- ZnMgSe2 (space group P1, No. 1): PET-OMAD-S (machine-learned potential) formation energy -0.93 eV/atom